Within TM, ramsdellite O<sub>2</sub>Ti (Pnma, No. 62) is found to have a calculated maximum gap around the Fermi energy of 2.678 eV and a calculated electronic gap between occupied and empty levels of 2.678 eV. In experiments on O2Ti (phase not stated), the band gap is 3.2 eV. Within PBE0, a neutral Te monovacancy (site 3 of 3) in Cd<sub>2</sub>MgTe<sub>3</sub> (P2<sub>1</sub>, No. 4) (24-atom cell) is found to have a calculated maximum gap around the Fermi energy of 2.488 eV and a calculated electronic gap between occupied and empty levels of 2.488 eV. Within HSE, a Ba dopant on a Ca site in CaF<sub>2</sub> (Pnma, No. 62) (1 in 8) is found to have a calculated maximum gap around the Fermi energy of 9.583 eV and a calculated electronic gap between occupied and empty levels of 9.583 eV. Experimentally, undoped CaF2 (fluorite, Fm-3m) has a band gap of 12.0 eV. Within HISS, I substituting for Cl in Tl3ClBr2 (C2/m) (1 in 5) is found to have a calculated maximum gap around the Fermi energy of 3.099 eV and a calculated electronic gap between occupied and empty levels of 3.099 eV. A N dopant on an O site (3-fold site) in BaHfO<sub>8</sub>V<sub>2</sub> (P-3m1, No. 164) (4.17% N) was studied in HSE (remark: doubtful), where its calculated maximum gap around the Fermi energy equals 2.239 eV. A neutral O monovacancy (site 1 of 2) in ClH<sub>2</sub>LuO<sub>2</sub> (P2<sub>1</sub>/m, No. 11) (24-atom cell) was studied in DD-PBE0, where its calculated maximum gap around the Fermi energy equals 7.232 eV and its calculated electronic gap between occupied and empty levels equals 7.232 eV. Within rVV10, a Cl dopant on a S site (site 1 of 2) in AsS (P2<sub>1</sub>2<sub>1</sub>2<sub>1</sub>, No. 19) (1 in 16) is found to have a calculated maximum gap around the Fermi energy of 0.537 eV and a calculated electronic gap between occupied and empty levels of 0.000 eV. In experiments on undoped AsS (realgar, P21/c), the band gap is 2.5 eV. A N dopant on an O site in Cs<sub>4</sub>O<sub>4</sub>Rh (I4/m, No. 87) (1 in 16) was studied in HISS (remark: not the ground state), where its calculated maximum gap around the Fermi energy equals 2.552 eV, its calculated electronic gap between occupied and empty levels equals 2.552 eV, its total spin moment per cell equals 9 Bohr magnetons and its maximum local spin moment equals 1.648 Bohr magnetons.